Computed values

Compound  System  Theory  Remark  C_Q(¹¹⁵In) [MHz]
amorphous InGaZnO₄ (a-InGaZnO₄)  In atom (bonded to 5 O; 3.47 Å from the defect) at interstitial H (charge -1; as H on metal; nearest metals Zn at 1.6 Å, Zn at 1.7 Å, Zn at 3.0 Å, Ga at 3.1 Å and Zn at 3.2 Å)  LAK on r2SCAN geometries  such values missed their lab check, which had only other elements; a learned potential made the glass; usually not the lowest form at this charge  267